Simulation summary

Task: estimate the HSE06 hybrid DFT result for Pb2SnF6 (space group Cm).
Answer: calculated electronic band gap 4.20 eV